Compound; Case; Theory; Remark; Mean phonon-defect scattering rate from the force-constant change alone (1.5 THz) [ns⁻¹]; Mean phonon-defect scattering rate from the force-constant change alone (2 THz) [ns⁻¹]; Mean phonon-defect scattering rate from the force-constant change alone (3 THz) [ns⁻¹]; Mean phonon-defect scattering rate from the force-constant change alone (4 THz) [ns⁻¹]; Mean phonon-defect scattering rate from the force-constant change alone (6 THz) [ns⁻¹]
β-gallia; Br-for-O substitution, O site, CN = 3, incl. 2 Ga_oct, q = +1, N_def = 1×10^20 cm^-3, free-carrier scattering omitted; PBEsol (partly with r²SCAN force constants) + T-matrix and Boltzmann transport; "the same calculation in r2SCAN missed its lab check on dopants that give free carriers; the defect's scattering is probably a little low"; 2.6; 19; 50; 78; 83